r2SCAN predicts that Mg_Si at the CoSi₂(111) (Si-terminated)/TaN(0001) (WC-type, Ta-terminated) coincidence interface (most stable site, one solute atom per 0.86 nm², matched at 7:12 surface cells, rotated by 10.9°, TaN strained by -2.2% and -2.2%) (remark: an idealized interface, with no sites tried inside the TaN) has a solute-to-nearest-Co distance for the Mg solute of 2.48 angstrom, a solute-to-nearest-Si distance for the Mg solute of 2.65 angstrom, a q_Bader of the Mg solute of 1.60 e and a Voronoi volume VV of solute Mg of 15.3 Å^3.